Computed values

| formula | symmetry | case | functional | remark | formation energy [eV] |
|---|---|---|---|---|---|
| K$_{2}$Y$_{4}$Cu$_{4}$Se$_{9}$ | C2/m | neutral selenium vacancy defect (site 2 of 5), 38-atom cell, from the pure elements | DFT-LDA | doubtful: it includes the strain energy of another functional's geometry | 3.80 |
| ScPd$_{6}$Sb | P4/mmm | neutral oxygen interstitial defect, 32-atom cell, from the pure elements | r2SCAN+D3(BJ)-ATM | - | 0.13 |
| Ba$_{2}$ScBiO$_{6}$ | R$\bar{3}$ | neutral barium vacancy defect, 30-atom cell, from the pure elements | DFT (PBEsol) | - | 9.34 |
| In$_{9}$Sn$_{2}$Bi | P4/mmm | neutral antisite tin on the indium sublattice (site 2 of 4), 24-atom cell, from the pure elements | DFT-LDA | doubtful: it includes the strain energy of another functional's geometry | 0.07 |
| Hf$_{5}$TiC$_{6}$ | P$\bar{3}$m1 | neutral carbon vacancy defect (site 3 of 3), 36-atom cell, from the pure elements | DFT (PBEsol) | - | 1.08 |
| W$_{3}$VS$_{7}$Se | P3m1 | neutral tungsten vacancy defect (site 3 of 3), 36-atom cell, from the pure elements | rVV10 | - | 4.64 |
| K$_{2}$PbCr$_{2}$O$_{8}$ | R$\bar{3}$m | neutral lead interstitial, 26-atom cell, from the pure elements | r2SCAN meta-GGA | doubtful | 4.68 |
| VCoPt$_{14}$ | P4/mmm | neutral boron interstitial defect, 32-atom cell, from the pure elements | r2SCAN meta-GGA | - | -0.15 |
| Zr2PtNiGe4 | Pm | neutral Pt-on-Ni antisite, 32-atom cell, from the pure elements | HSE06 hybrid DFT | doubtful: it includes the strain energy of another functional's geometry | -0.67 |
| InGa$_{3}$NAs$_{3}$ | Pm | neutral arsenic vacancy defect (next to 2 Ga and 2 In), 32-atom cell, from the pure elements | HSE06 hybrid DFT | doubtful: it includes the strain energy of another functional's geometry | 1.68 |
| Ag5CuSn2 | Fmm2 | neutral Ag vacancy (site 2 of 5), 32-atom cell, from the pure elements | DFT (PBEsol) | - | 0.56 |
| Mg$_{3}$Ag$_{3}$Sn | P6$_{3}$/m | neutral tin vacancy defect, 28-atom cell, from the pure elements | r2SCAN+SOC | doubtful: it includes the strain energy of another functional's geometry | 1.21 |
| HfMn4Ga | F-43m | neutral Ga-on-Hf antisite, 24-atom cell, from the pure elements | r2SCAN+rVV10 | doubtful | 1.57 |
| Rh2AuIn | P4/mmm | neutral Rh vacancy, 32-atom cell, from the pure elements | r2SCAN meta-GGA | - | 0.10 |
| Hf2TiGe2 | P4/mbm | neutral C interstitial, 30-atom cell, from the pure elements | r2SCAN meta-GGA | - | -1.55 |
| Y$_{5}$Ni$_{2}$As | Fmmm | neutral nickel vacancy defect, 32-atom cell, from the pure elements | DFT (PBEsol) | - | 1.55 |
| TeSe2 | C2 | neutral Te interstitial, 24-atom cell, Te-rich | rVV10 | - | 2.23 |
| La$_{3}$Cu$_{3}$Al | P2$_{1}$/m | neutral lanthanum vacancy defect (15-fold site), 28-atom cell, from the pure elements | DFT (PBEsol) | - | 2.18 |
| Cd$_{4}$HgSeTe$_{4}$ | Cm | neutral tellurium vacancy defect (next to 4 Cd), 30-atom cell, from the pure elements | DFT (PBEsol) | - | 2.49 |
| La2Ir3PtSn4 | P-4m2 | neutral Ir vacancy (5-fold site), 30-atom cell, from the pure elements | DFT (PBEsol) | - | 0.70 |
| MgLaSn | P6$_{3}$/mmc | neutral antisite tin on the magnesium sublattice, 36-atom cell, from the pure elements | r2SCAN meta-GGA | doubtful: it includes the strain energy of another functional's geometry | 0.14 |
| Pd$_{9}$AuIn$_{2}$ | P4/mmm | neutral palladium vacancy defect (site 2 of 4), 24-atom cell, from the pure elements | DFT (PBEsol) | - | 1.21 |
| Mg$_{3}$Y$_{3}$CuGe$_{2}$ | P$\bar{6}$2m | neutral hydrogen interstitial defect, 27-atom cell, from the pure elements | SCAN+rVV10 | doubtful: it includes the strain energy of another functional's geometry | -0.30 |
| YRhZn | P31m | neutral antisite zinc on the yttrium sublattice, 27-atom cell, from the pure elements | r2SCAN+SOC | doubtful: it includes the strain energy of another functional's geometry | 1.90 |
| K$_{2}$NaCoN$_{6}$O$_{12}$ | Fm$\bar{3}$ | neutral hydrogen interstitial defect, 44-atom cell, from the pure elements | r2SCAN meta-GGA | - | 0.67 |
| AgAuAl$_{2}$O$_{4}$ | P$\bar{6}$m2 | neutral silver vacancy defect, 32-atom cell, from the pure elements | optB88-vdW | doubtful: it includes the strain energy of another functional's geometry | 0.65 |
| Hf$_{2}$VSnS$_{8}$ | P2/m | neutral hafnium vacancy defect, 36-atom cell, from the pure elements | optPBE-vdW | doubtful: it includes the strain energy of another functional's geometry | 6.84 |
| MnRhAs | P6$_{3}$mc | neutral antisite rhodium on the manganese sublattice, 36-atom cell, from the pure elements | r2SCAN meta-GGA | - | 0.24 |
| Mg$_{3}$CdZn$_{2}$S$_{6}$ | Cm | neutral antisite cadmium on the zinc sublattice (site 2 of 2), 36-atom cell, from the pure elements | DFT-LDA | doubtful: it includes the strain energy of another functional's geometry | 0.22 |
| Cd5ZnS4Te2 | P3m1 | neutral S vacancy (site 2 of 4), 36-atom cell, from the pure elements | r2SCAN meta-GGA | - | 3.02 |
| InGa$_{4}$Al$_{2}$As$_{7}$ | R3m | neutral antisite aluminum on the gallium sublattice (site 4 of 4), 42-atom cell, from the pure elements | HSE06 hybrid DFT | doubtful: it includes the strain energy of another functional's geometry | -0.32 |
| TiNb$_{2}$V$_{3}$N$_{6}$ | P1 | neutral nitrogen vacancy defect (site 4 of 6), 36-atom cell, from the pure elements | HSE06 hybrid DFT | doubtful: it includes the strain energy of another functional's geometry | 1.81 |